Simulation summary

According to DFT-HSE06, carbon on the oxygen site paired with a vacant oxygen site in ordered Hf₀.₅Zr₀.₅O₂ (space group Pc) (polar orthorhombic phase, Hf and Zr in alternate (001) planes, charge +3, spin 1/2, on the O site with 1 Hf and 2 Zr at a mean 2.11 Å and the O site with 2 Hf and 1 Zr at a mean 2.11 Å, about C1 symmetry, nucleus: Zr with 7 O at 2.09 to 2.29 Å, 3.18 Å from the atom with the most spin) (remark: the isotropic part lacks core polarization) has an axial ⁹¹Zr hyperfine coupling b (A∥ = a + 2b) of -2.88 MHz.
According to DFT-HSE06, La on Zr's site in monoclinic ZrO2 (space group P21/c) (charge +1, spin 1, about C1 symmetry, nucleus: Zr with 7 O at 2.03 to 2.33 Å, 3.96 Å from the atom with the most spin) (remark: a lower, rearranged state exists; the isotropic part lacks core polarization) has an axial ⁹¹Zr hyperfine coupling b (A∥ = a + 2b) of -2.08 MHz.
At the DD-PBE0 on HSE06 geometries level, zirconium on the silicon site paired with the hydrogen interstitial in α-quartz SiO₂ (space group P3₂21) (charge 0, spin 1/2, about C1 symmetry, nucleus: Zr with 4 O at 1.93 to 2.19 Å, part of the defect and with the most spin) (remark: hardly checked against measurements for such a metal; this charge is never the stable one; the orbital term is left out, and may be large; the isotropic part lacks core polarization) shows an axial ⁹¹Zr hyperfine coupling b (A∥ = a + 2b) of -11.6 MHz.